* In2AlP3 in P21, neutral P vacancy (next to 3 Al and 1 In), 24-atom cell: PBEsol avg. 1NN radial relaxation around the defect (+ outward, − inward) -0.090 Å, max. displacement of host atoms 0.735 Å